First-principles data

[rev-vdW-DF2//r2SCAN+rVV10] Mo(110) with a terrace O coverage of 0.9 nm⁻², etch step *MoO2 + *O → MoO3(g) (the Mo is an adatom, and takes O from the terrace), 1.12 nm^2 surface supercell (remark: not checked against measurements; its electronic state is in doubt): activation barrier = 1.02 eV, reverse barrier from an intermediate = 0.60 eV, maximum energy climb along the path through desorption, from any state to a later one = 6.92 eV
[r2SCAN molecular dynamics] bare (111) face of Ag, recoil ejection of Ag from the surface, outermost Ag atom (9 Ag–Ag bonds to the surface) given a recoil energy of 3.86 eV along the outward normal, 0.86 nm² cell, 0 K, single trajectory: restoring force on the silver atom at t = 21.95 fs = 0.66 eV/Å, restoring force on the silver atom at t = 39.99 fs = 0.90 eV/Å, restoring force on the silver atom at t = 63.16 fs = 1.16 eV/Å, restoring force on the silver atom at t = 89.05 fs = 1.23 eV/Å, restoring force on the silver atom at t = 113.88 fs = 1.15 eV/Å, restoring force on the silver atom at t = 148.77 fs = 0.93 eV/Å
[PBEsol on rescaled r2SCAN geometries] AlNi3 (Pm-3m, no. 221), interstitial F atom, F2 partial pressure of 1 bar, provided no compound precipitates (remark: not checked against measurements; run without spin, though r2SCAN would give the crystal moments): log10 of the fluorine solubility (atoms per host atom) at 100 °C = -18.9, log10 of the fluorine solubility (atoms per host atom) at 400 °C = -12.4, log10 of the fluorine solubility (atoms per host atom) at 800 °C = -9.3
[r2SCAN-D4//PBE0-D3(BJ)] gas-phase reaction ZrCp2Cl2 → ZrCp2Cl + Cl (remark: not checked against measurements): molar enthalpy of reaction at 298 K = 426.4 kJ mol⁻¹